Computed values

With r2SCAN+rVV10, we obtain for a neutral Bi atom on As's site in GaAs(110) surface without adsorbates (1.35 nm² surface cell) a mean length of the Bi atom's bonds to the host (in the top atomic layer) of 2.70 Å, a mean length of the Bi atom's bonds to the host (in the second atomic layer) of 2.66 Å, a mean length of the Bi atom's bonds to the host (in the third atomic layer) of 2.65 Å, a mean length of the Bi atom's bonds to the host (in the fourth atomic layer) of 2.63 Å and a mean length of the Bi atom's bonds to the host (in the sixth atomic layer) of 2.63 Å.